Calculated properties

At the r2SCAN+D4 level, the (010) surface of La2OS2 [Cmc21] (22.9 Å film) shows an ionization potential of 4.9 eV.